Computed values

With LDA (VWN), we obtain for RhSc2Mg (space group P4mm, no. 99) (at 6 GPa) a net spin moment of 0.00 μB/atom.
With r²SCAN+D3(BJ)-ATM, we obtain for SrBa2Cl6 (space group P-62m, no. 189) an E_form of -2.99 eV per atom.
With DFT (LDA), we obtain for FeSi2 (space group Fm-3m) (+2.4% biaxial strain in the (001) plane) a DOS within ~0.2 eV of E_F of 0.834 states/eV per atom, a mean Fermi velocity ⟨v_F⟩ of 4.155 10⁵ m/s, an E(ε) − E(0) of 6.981 meV/atom and an average in-plane normal stress (+ tensile, − compressive) of 4.244 GPa.
Calculations on ZnMgSeTe (space group R3m, no. 160) with DD-r²SCANH yield a calculated smallest direct gap of 3.076 eV.
Calculations on ordered Si0.75Ge0.25O2 (space group Pmmm, no. 47) with BEEF-vdW yield a calculated band gap E_g of 3.69 eV.
With r²SCAN+rVV10, we obtain for Ti2S2SeTe (space group P3m1) a lattice parameter a of 3.516 Å, a lattice parameter c of 12.22 Å, a mass per unit volume of 4.652 g/cm^3 and an average nearest-neighbor distance of 2.520 Å.
With r²SCAN+rVV10+SOC, we obtain for Al4Ga2N3As3 (space group P3m1, no. 156) a calculated band gap E_g of 0.00 eV.
Calculations on ZnPSeS2 (space group C2/m, no. 12) with DFT (LDA) yield a calculated band gap E_g of 1.54 eV.
With SevenNet-l3i5 (machine-learned potential), we obtain for PtPd5V2 (space group I4/mmm, no. 139) (remark: not the ground state) an elastic stiffness constant C44 of 95.35 GPa, a ν_VRH of 0.333, a polycrystalline longitudinal sound velocity of 4.961 km/s, a S-wave velocity of the polycrystalline material of 2.484 km/s and a Debye temperature from elastic constants of 336.8 K.
With DFT-PBEsol, we obtain for MoTi2Zn (space group P4/mmm, no. 123) a DOS within ~0.2 eV of E_F of 0.940 states/eV per atom, a mean Fermi velocity ⟨v_F⟩ of 3.237 10⁵ m/s, a Voigt–Reuss–Hill shear modulus of 45.10 GPa, an aggregate Young's modulus Y (VRH) of 122.5 GPa, an elastic stiffness constant C11 of 232.6 GPa and an elastic stiffness constant C12 of 124.0 GPa.
Calculations on Pt2CuAl2 (space group P3m1) with DFT-PBEsol yield an incompressibility of 166 GPa.
Calculations on GaCo2Mg3 (space group P4/mmm, no. 123) with DFT-PBEsol yield an E_form of 0.13 eV per atom.